Calculations on Cs3F7Ti (space group P4/mbm, #127) with r²SCAN yield an electrons per atom (filled shells, Cs 5p) of 5.9, a band centre from the valence band top (filled shells, Cs 5p) of -5.71 eV, an electrons per atom (filled shells, Ti 3d) of 1.8, a band centre from the valence band top (filled shells, Ti 3d) of -4.20 eV, an electrons per atom (filled shells, F 2p) of 5.6 and a band centre from the valence band top (filled shells, F 2p) of -2.80 eV. Calculations on Au2BaBiSb (space group P4/nmm, #129) with r2SCAN+rVV10 yield a formation energy of -0.64 eV/atom. With HSE06, we obtain for MoO2Rb2S2 (space group C2/c, #15) a calculated band gap of 2.91 eV. With r²SCAN, we obtain for GaHfNi6 (space group P4/mmm, #123) an interband ε2 (3 eV) of 13 and an interband ε2 (5 eV) of 9.7.